Computed values

| Formula | Space group | Method | Maximum static nonlinear optical coefficient d over all directions for parallel polarisations [pm/V] | Static powder SHG coefficient [pm/V] |
|---|---|---|---|---|
| Pb2ZrTiO6 | R3m | r²SCAN, static, by perturbation theory | 14.82 | 8.37 |